Relaxed structures from a DFT study of these cases:
- interstitial He in RuSi (Pm-3m)
- a neutral Ru vacancy in RuSi (Pm-3m)
- He trapped at a vacancy of Ru in RuSi (Pm-3m)
- a neutral Si vacancy in RuSi (Pm-3m)
- He trapped at a vacancy of Si in RuSi (Pm-3m)
- He migration by the interstitial mechanism in RuSi (Pm-3m)

They can include metastable forms, forms that only their symmetry keeps from distorting, and reference structures, such as a clean host or a free molecule. Many lattices were held, and may come from another functional. Learned potentials proposed many of the starting structures, and made any amorphous part.

A supercell (1 He, 54 Ru and 54 Si atoms), relaxed in r2SCAN:
109
Lattice="8.7551 0 8.7551 0 8.7551 8.7551 0 -8.7551 8.7551" pbc="T T T"
Ru 0 -2.911 2.919
Ru 0 0.001 2.878
Si 1.466 -1.454 4.38
Si 1.475 1.475 4.392
Ru 0.002 -2.919 5.839
Ru 2.917 -2.919 5.837
Ru 0 0 5.81
Ru 2.913 0.003 5.85
Ru 5.825 -0.002 5.826
Ru 0.001 -5.839 5.853
Ru 0.003 2.913 5.85
Ru 2.921 2.921 5.903
Si 1.468 -4.376 7.303
Si 1.458 -1.458 7.298
Si 4.363 -1.458 7.296
Si 1.462 1.463 7.301
Si 4.369 1.461 7.308
Si 1.461 4.369 7.307
Ru 5.794 -0.005 8.749
Ru 0.016 -5.89 8.768
Ru 0.002 -2.947 8.757
Ru 2.915 -2.9 8.759
Ru 2.893 0.013 8.766
Ru 0.013 2.894 8.766
Ru 2.93 2.931 8.785
Si 1.126 -7.63 9.922
Si 1.475 -4.354 10.228
Si 4.394 -4.361 10.222
Si 1.463 -1.455 10.219
Si 7.268 -1.487 10.209
Si 4.368 -1.449 10.216
Si 1.464 1.464 10.22
Si 4.367 1.461 10.218
Si 7.243 1.469 10.225
Si 1.461 4.368 10.218
Si 4.379 4.38 10.221
Si 1.469 7.244 10.225
He 2.04 -6.707 10.741
Ru 0.006 0.007 11.648
Ru 0.002 -2.91 11.67
Ru 2.92 -2.857 11.679
Ru 5.841 -2.913 11.677
Ru 2.923 0.026 11.685
Ru 5.844 0 11.674
Ru 0.027 2.923 11.685
Ru 2.925 2.926 11.682
Ru 5.829 2.916 11.675
Ru 8.736 2.953 11.715
Ru 2.916 5.831 11.675
Ru 5.834 5.834 11.672
Ru 2.952 8.74 11.715
Ru 3.086 -5.673 11.845
Si 7.31 -4.379 13.135
Si 7.288 -1.467 13.144
Si 1.459 -1.45 13.126
Si 4.376 -1.445 13.135
Si 1.46 1.46 13.127
Si 4.378 1.464 13.135
Si 7.3 1.466 13.135
Si 1.464 4.378 13.135
Si 4.372 4.372 13.128
Si 7.298 4.368 13.125
Si 4.368 7.299 13.125
Si 4.394 -7.292 13.152
Si 1.464 -4.363 13.15
Si 4.433 -4.322 13.19
Ru 5.844 -5.833 14.602
Ru 2.921 -2.911 14.601
Ru 5.843 -2.911 14.601
Ru 2.916 0.001 14.607
Ru 5.836 0.002 14.594
Ru 2.916 2.916 14.585
Ru 5.836 2.917 14.592
Ru 5.825 5.825 14.581
Ru 8.753 5.825 14.581
Si 7.271 -7.3 16.028
Si 1.455 -1.484 16.028
Si 1.472 1.472 16.01
Si 7.227 7.227 15.984
Si 4.378 -4.376 16.069
Si 7.293 -4.369 16.051
Si 4.386 -1.461 16.05
Si 7.301 -1.453 16.057
Si 4.379 1.468 16.058
Si 7.297 1.458 16.053
Si 4.373 4.373 16.053
Si 7.296 4.363 16.051
Ru 8.625 8.625 17.378
Ru 5.851 -5.836 17.514
Ru 2.918 -2.903 17.514
Ru 5.838 -2.917 17.512
Ru 2.865 0.016 17.523
Ru 5.808 0.003 17.512
Ru 8.736 -0.019 17.492
Ru 5.855 2.916 17.515
Ru 2.971 2.971 17.485
Ru 5.826 5.827 17.508
Ru 8.75 5.795 17.504
Si 7.302 -4.378 18.979
Si 4.377 -1.452 18.979
Si 7.295 -1.46 18.969
Si 4.399 1.476 18.985
Si 7.3 1.463 18.974
Si 7.306 4.368 18.971
Ru 5.845 0.002 20.425
Ru 5.901 2.921 20.435
Si 7.295 -1.46 21.874
Si 7.306 1.459 21.881
Ru 8.748 -0.007 23.304

A supercell (1 He, 54 Ru and 54 Si atoms), relaxed in r2SCAN:
109
Lattice="8.7551 0 8.7551 0 8.7551 8.7551 0 -8.7551 8.7551" pbc="T T T"
Ru 0.041 0 2.917
Ru 2.917 -0.001 3.248
Si 1.444 -1.474 4.434
Si 1.444 1.473 4.433
Ru 2.918 -2.924 5.847
Ru 5.84 -0.001 5.847
Ru 2.918 2.922 5.847
Ru 2.917 -0.001 5.98
Si 1.462 -4.38 7.297
Si 1.461 -1.457 7.32
Si 4.374 -1.457 7.32
Si 1.461 1.456 7.32
Si 4.374 1.456 7.319
Si 1.462 4.379 7.296
Ru 0 -2.918 8.755
Ru 2.917 -2.935 8.761
Ru 5.835 -2.918 8.754
Ru 2.918 -0.001 8.8
Ru 5.852 -0.001 8.761
Ru 0 2.917 8.754
Ru 2.917 2.934 8.761
Ru 5.835 2.917 8.754
Si 1.317 -7.155 10.214
Si 1.468 -4.372 10.214
Si 4.367 -4.372 10.214
Si 1.458 -1.46 10.214
Si 4.377 -1.46 10.214
Si 7.289 -1.45 10.214
Si 7.289 1.449 10.214
Si 1.458 1.459 10.214
Si 4.377 1.459 10.214
Si 1.468 4.371 10.214
Si 4.367 4.371 10.214
Si 1.317 7.155 10.214
Ru 2.917 -0.001 11.63
Ru 2.917 -5.88 11.672
Ru 5.851 -5.822 11.691
Ru 0 -2.918 11.675
Ru 2.917 -2.935 11.668
Ru 5.835 -2.918 11.674
Ru 8.739 -2.934 11.691
Ru 5.852 -0.001 11.668
Ru 0 2.917 11.674
Ru 2.917 2.934 11.668
Ru 5.835 2.917 11.675
Ru 8.739 2.933 11.691
Ru 5.851 5.821 11.691
Ru 2.918 5.878 11.672
Si 1.462 -4.38 13.132
Si 4.373 -4.38 13.132
Si 7.295 -4.378 13.149
Si 1.461 -1.457 13.109
Si 4.374 -1.457 13.109
Si 7.297 -1.456 13.132
Si 1.461 1.456 13.109
Si 4.374 1.456 13.11
Si 7.296 1.455 13.133
Si 1.462 4.378 13.132
Si 4.373 4.378 13.133
Si 7.295 4.377 13.149
Si 4.391 -7.282 13.188
Si 4.391 7.281 13.188
Ru 2.917 -0.001 14.45
Ru 5.836 -5.837 14.595
Ru 2.918 -2.924 14.582
Ru 5.836 -2.919 14.589
Ru 8.754 -2.919 14.595
Ru 5.84 -0.001 14.582
Ru 8.749 0 14.602
Ru 2.917 2.922 14.582
Ru 5.837 2.918 14.589
Ru 8.754 2.918 14.595
Ru 5.836 5.836 14.595
Ru 8.754 5.836 14.589
Si 7.295 -4.378 16.035
Si 1.444 -1.474 15.995
Si 4.391 -1.474 15.996
Si 1.444 1.473 15.996
Si 4.391 1.473 15.996
Si 7.295 4.377 16.035
Si 7.297 -7.3 16.052
Si 4.373 -4.377 16.052
Si 7.293 -1.456 16.052
Si 7.293 1.455 16.052
Si 4.373 4.375 16.052
Si 7.297 7.299 16.052
Ru 2.917 -0.001 17.181
Ru 8.739 -5.822 17.493
Ru 2.917 -2.877 17.512
Ru 5.851 -2.935 17.493
Ru 0.041 0 17.512
Ru 5.794 -0.001 17.512
Ru 8.738 -0.001 17.516
Ru 2.918 2.876 17.512
Ru 5.851 2.933 17.493
Ru 8.739 5.821 17.493
Si 7.295 -4.378 18.97
Si 4.518 -1.602 18.97
Si 7.301 -1.45 18.97
He 2.919 0.001 18.97
Si 7.301 1.449 18.97
Si 4.519 1.601 18.969
Si 7.295 4.377 18.97
Ru 5.793 0 20.427
Ru 8.738 -0.001 20.423
Si 7.293 -1.456 21.887
Si 7.293 1.455 21.887
Ru 8.749 0 23.337
Ru 8.754 2.918 23.344

A supercell (1 He, 53 Ru and 54 Si atoms), relaxed in r2SCAN:
108
Lattice="8.7551 0 8.7551 0 8.7551 8.7551 0 -8.7551 8.7551" pbc="T T T"
He 0 -0.001 0
Ru 0 -2.921 2.921
Ru 0.001 0.001 2.932
Si 1.461 -1.46 4.372
Si 1.461 1.461 4.372
Ru 0.001 -5.833 5.834
Ru 0 -2.917 5.837
Ru 2.918 -2.918 5.838
Ru 0.001 0 5.847
Ru 2.918 0 5.837
Ru 5.833 0 5.833
Ru 0 2.918 5.837
Ru 2.918 2.918 5.838
Ru 0 5.834 5.834
Si 1.462 -4.382 7.294
Si 1.461 -1.46 7.295
Si 4.383 -1.461 7.294
Si 1.461 1.46 7.295
Si 4.383 1.461 7.294
Si 1.462 4.382 7.294
Ru 0 -5.832 8.755
Ru 2.922 -5.833 8.755
Ru 0.001 -2.911 8.755
Ru 2.919 -2.918 8.755
Ru 5.835 -2.921 8.755
Ru 0 0 8.755
Ru 2.912 0 8.755
Ru 5.834 0 8.755
Ru 0.001 2.911 8.755
Ru 2.919 2.918 8.755
Ru 5.834 2.923 8.755
Ru 0.001 5.833 8.755
Ru 2.922 5.834 8.755
Si 1.417 -7.338 10.172
Si 1.462 -4.382 10.217
Si 4.378 -4.377 10.209
Si 1.461 -1.46 10.215
Si 4.383 -1.461 10.216
Si 7.34 -1.416 10.172
Si 7.34 1.417 10.172
Si 1.461 1.46 10.215
Si 4.383 1.461 10.216
Si 1.462 4.382 10.216
Si 4.378 4.378 10.209
Si 1.417 7.34 10.172
Ru 2.923 -8.755 11.677
Ru 0 -5.833 11.676
Ru 2.915 -5.84 11.671
Ru 5.837 -5.836 11.673
Ru 0 -2.916 11.674
Ru 2.917 -2.918 11.673
Ru 5.84 -2.914 11.67
Ru 0.001 0.001 11.663
Ru 2.918 0 11.674
Ru 5.834 0 11.676
Ru 0 2.918 11.673
Ru 2.918 2.918 11.673
Ru 5.84 2.915 11.67
Ru 2.915 5.84 11.67
Ru 5.837 5.837 11.673
Si 4.378 -7.3 13.133
Si 1.455 -4.377 13.133
Si 4.378 -4.377 13.133
Si 7.301 -4.377 13.133
Si 1.461 -1.46 13.138
Si 4.378 -1.454 13.132
Si 7.295 -1.46 13.127
Si 1.461 1.461 13.138
Si 4.378 1.455 13.133
Si 7.295 1.461 13.128
Si 1.455 4.378 13.132
Si 4.378 4.378 13.133
Si 7.301 4.378 13.133
Si 4.378 7.301 13.133
Ru 5.84 -5.84 14.595
Ru 2.915 -2.915 14.595
Ru 5.837 -2.918 14.592
Ru 0.001 0 14.579
Ru 2.923 0 14.589
Ru 5.838 0 14.592
Ru 2.915 2.915 14.595
Ru 5.837 2.918 14.593
Ru 5.84 5.841 14.595
Si 7.295 -4.382 16.049
Si 4.374 -1.461 16.049
Si 7.295 -1.46 16.05
Si 4.374 1.461 16.049
Si 7.295 1.461 16.05
Si 7.295 4.383 16.049
Si 7.34 -7.338 16.094
Si 4.378 -4.377 16.057
Si 1.417 -1.416 16.093
Si 1.416 1.417 16.093
Si 4.378 4.378 16.057
Si 7.34 7.34 16.093
Ru 5.838 -2.917 17.51
Ru 2.924 0 17.51
Ru 5.845 0.001 17.51
Ru 5.837 2.918 17.511
Si 7.295 -4.382 18.972
Si 4.374 -1.461 18.972
Si 7.295 -1.46 18.971
Si 4.374 1.462 18.972
Si 7.295 1.461 18.971
Si 7.295 4.383 18.972
Ru 5.838 0 20.428
Si 7.295 -1.46 21.893
Si 7.295 1.461 21.893

A supercell (1 He, 54 Ru and 53 Si atoms), relaxed in r2SCAN:
108
Lattice="8.7551 0 8.7551 0 8.7551 8.7551 0 -8.7551 8.7551" pbc="T T T"
Si 1.46 -1.381 4.378
He 1.46 1.459 4.378
Ru 0.005 -2.933 5.833
Ru 2.963 -0.045 5.883
Si 1.46 1.459 7.215
Si 1.46 -4.381 7.294
Si 1.46 -1.454 7.291
Si 4.368 -1.448 7.285
Si 4.373 1.46 7.29
Si 1.46 4.373 7.291
Ru 0.005 -5.841 8.739
Ru 0.002 -2.918 8.755
Ru 2.919 -2.917 8.756
Ru 5.838 -2.916 8.756
Ru 0.005 0.004 8.772
Ru 2.915 0.005 8.772
Ru 5.837 0.004 8.755
Ru 0.005 2.914 8.773
Ru 2.915 2.915 8.772
Ru 5.838 2.92 8.756
Ru 0.003 5.837 8.755
Ru 2.919 5.838 8.756
Si 1.46 -4.382 10.221
Si 4.367 -4.388 10.227
Si 1.46 -1.456 10.218
Si 4.377 -1.457 10.217
Si 7.308 -1.448 10.227
Si 1.46 1.459 10.209
Si 4.375 1.46 10.218
Si 7.302 1.46 10.221
Si 1.46 4.374 10.218
Si 4.377 4.376 10.217
Si 1.46 7.301 10.221
Si 1.46 -7.296 10.296
Ru 2.963 -5.793 11.629
Ru 8.712 -0.044 11.629
Ru 0.005 -2.902 11.678
Ru 2.914 -2.903 11.678
Ru 5.837 -2.918 11.675
Ru 0.006 0.005 11.68
Ru 2.914 0.005 11.68
Ru 5.822 0.004 11.678
Ru 0.006 2.913 11.68
Ru 2.915 2.913 11.68
Ru 5.823 2.914 11.678
Ru 0.005 5.821 11.678
Ru 2.915 5.821 11.678
Ru 5.837 5.836 11.676
Si 4.3 -7.296 13.133
Si 1.46 -4.456 13.133
Si 4.372 -4.383 13.133
Si 7.3 -4.381 13.133
Si 1.46 -1.463 13.133
Si 4.375 -1.456 13.133
Si 7.302 -1.453 13.133
Si 1.46 1.459 13.133
Si 4.382 1.459 13.133
Si 7.375 1.459 13.133
Si 1.46 4.381 13.133
Si 4.375 4.374 13.134
Si 7.303 4.372 13.134
Si 4.373 7.301 13.134
Ru 2.963 -5.793 14.638
Ru 5.853 -5.841 14.589
Ru 0.006 -2.903 14.588
Ru 2.915 -2.903 14.589
Ru 5.837 -2.919 14.591
Ru 0.005 0.005 14.587
Ru 2.914 0.005 14.587
Ru 5.821 0.004 14.588
Ru 8.711 -0.044 14.638
Ru 0.005 2.914 14.587
Ru 2.914 2.913 14.587
Ru 5.822 2.914 14.589
Ru 8.712 2.963 14.638
Ru 2.915 5.82 14.589
Ru 5.838 5.837 14.592
Si 7.3 -7.296 16.049
Si 4.368 -4.388 16.04
Si 7.299 -4.379 16.05
Si 1.46 -1.456 16.049
Si 4.376 -1.457 16.05
Si 7.307 -1.448 16.04
Si 4.375 1.46 16.049
Si 7.301 1.459 16.046
Si 7.308 4.367 16.04
Si 7.299 7.298 16.05
Si 1.46 1.459 16.058
Si 4.377 4.376 16.05
Ru 5.838 -2.915 17.511
Ru 0.005 0.004 17.494
Ru 2.915 0.005 17.495
Ru 5.837 0.004 17.511
Ru 2.915 2.915 17.494
Ru 5.837 2.919 17.511
Si 7.308 -4.388 18.982
Si 7.299 -1.457 18.972
Si 4.368 -1.448 18.982
Si 4.374 1.46 18.976
Si 7.3 1.459 18.973
Si 7.299 4.376 18.972
Ru 8.712 -5.793 20.384
Ru 2.964 -0.044 20.385
Ru 5.853 0.004 20.433
Ru 5.853 2.914 20.434
Si 7.301 -1.456 21.889
Si 7.293 1.459 21.889
Ru 5.853 0.004 23.344
